DFT results

| formula | space group | case | theory | remark | result | measured |
|---|---|---|---|---|---|---|
| chromium platinum nitride Cr3PtN | Pm-3m, #221 | magnetic ordering: ferromagnetic | WC | - | DOS near EF (about ±0.4 eV) 1.306 states/eV per atom; spin polarisation in the vicinity of the Fermi level 1.14 %; maximum spin magnetic moment on a single atom 0.150 μB | - |
| face-centered cubic cobalt | - | without spin polarization | DFT-PBE | - | DOS near EF (about ±0.4 eV) 2.147 states/eV per atom | - |
| α-titanium aluminum carbide 312 | - | - | DFT-PBE | - | DOS near EF (about ±0.4 eV) 0.328 states/eV per atom | - |
| intermetallic Zr10AlGaPb6 | P-31m, #162 | - | DFT-PBE | - | DOS near EF (about ±0.4 eV) 0.633 states/eV per atom | - |
| tantalum molybdenum selenide TaMo3Se8 | P-6m2, #187 | - | DFT (LDA) | doubtful | DOS near EF (about ±0.4 eV) 0.203 states/eV per atom | - |
| MnSe2 | Pa-3 | +2% biaxial strain in the (001) plane | DFT-PBEsol | not the ground state | DOS near EF (about ±0.4 eV) 0.766 states/eV per atom; spin polarisation in the vicinity of the Fermi level -80.77 %; maximum spin magnetic moment on a single atom 1.151 μB; strain-induced change in total energy 12.31 meV per atom; average in-plane normal stress (+ tensile, − compressive) 5.842 GPa | unstrained MnSe2 (cubic, Pa-3): ordered moment 5 μB (for Mn, 4.2 K) |
| TaWS2Se2 | P3m1, #156 | (0001) biaxial strain, ε = +1.5% | r²SCAN+rVV10 | - | DOS near EF (about ±0.4 eV) 0.325 states/eV per atom | - |
| orthorhombic MnNiGe | Pnma | +3.6% uniaxial strain along [010], other dimensions held | optB88-vdW | - | DOS near EF (about ±0.4 eV) 0.569 states/eV per atom; spin polarisation in the vicinity of the Fermi level -33.18 %; maximum spin magnetic moment on a single atom 3.053 μB | - |
| MoReS3Se | P3m1 | - | PBE+D3(BJ) | - | DOS near EF (about ±0.4 eV) 0.458 states/eV per atom; spin polarisation in the vicinity of the Fermi level 8.99 %; maximum spin magnetic moment on a single atom 0.390 μB | - |
| ordered Ni2Ge0.25Si0.75 | Pm, #6 | - | DFT-PBEsol | - | DOS near EF (about ±0.4 eV) 0.428 states/eV per atom | - |
| Ti2SnMoS8 | C2/m | +3.6% shear strain between [010] and [100] | PBE+SOC | - | DOS near EF (about ±0.4 eV) 0.406 states/eV per atom | - |
| Mo3VS4Se4 | P3m1, #156 | - | DFT-PBE | - | DOS near EF (about ±0.4 eV) 0.144 states/eV per atom; spin polarisation in the vicinity of the Fermi level -19.11 %; maximum spin magnetic moment on a single atom 0.772 μB | - |
| Pd6Si2Ge | P-62m, #189 | - | PW91 | - | DOS near EF (about ±0.4 eV) 0.203 states/eV per atom | - |
| W3MoGeSi7 | Imm2, #44 | (001) biaxial strain, ε = +2.4% | DFT-PBE | - | DOS near EF (about ±0.4 eV) 0.136 states/eV per atom | - |
| W2TaMoP4 | P-6m2 | - | r²SCAN+rVV10 | - | DOS near EF (about ±0.4 eV) 0.380 states/eV per atom | - |
| intermetallic YCr5Fe7 | Imm2, #44 | (001) biaxial strain, ε = +1% | DFT-PBEsol | - | DOS near EF (about ±0.4 eV) 1.178 states/eV per atom; spin polarisation in the vicinity of the Fermi level -4.70 %; maximum spin magnetic moment on a single atom 1.699 μB; strain-induced change in total energy 2.703 meV per atom; average in-plane normal stress (+ tensile, − compressive) 3.649 GPa | - |
| titanium niobium carbide TiNbC2 | Imma, #74 | - | DFT-r2SCAN | - | DOS near EF (about ±0.4 eV) 0.304 states/eV per atom; energy per atom referenced to the R-3m atomic arrangement 0.136 meV per atom | - |
| Ru11Ni | Pmm2 | - | DFT (LDA) | - | DOS near EF (about ±0.4 eV) 0.951 states/eV per atom | - |
| intermetallic PtNi6 | R-3m, #166 | magnetic ordering: ferromagnetic | DFT-PBE | - | DOS near EF (about ±0.4 eV) 1.534 states/eV per atom; spin polarisation in the vicinity of the Fermi level -66.32 %; maximum spin magnetic moment on a single atom 0.702 μB | - |
| lanthanum germanide La5Ge3 | P6_3/mcm, #193 | - | DFT (LDA) | - | DOS near EF (about ±0.4 eV) 1.050 states/eV per atom | - |
| tantalum niobium titanium nitride TaNbTiN3 | P-6m2, #187 | uniaxial strain ε = -1% along [11-20] | DFT-PBEsol | - | DOS near EF (about ±0.4 eV) 0.355 states/eV per atom | - |
| TiNbO4 | P21 | - | DFT-PBEsol | - | DOS near EF (about ±0.4 eV) 0.456 states/eV per atom | - |
| tungsten molybdenum nitride W2MoN3 | Imm2, #44 | Imm2 chemical order, 50% hetero-pairs | DFT-r2SCAN | - | DOS near EF (about ±0.4 eV) 0.521 states/eV per atom | - |
| intermetallic Fe7Co6Ni | P2/m, #10 | (001) biaxial strain, ε∥ = +1%, ε⊥ = 0 | revPBE | - | DOS near EF (about ±0.4 eV) 0.750 states/eV per atom; spin polarisation in the vicinity of the Fermi level -61.92 %; maximum spin magnetic moment on a single atom 2.823 μB | - |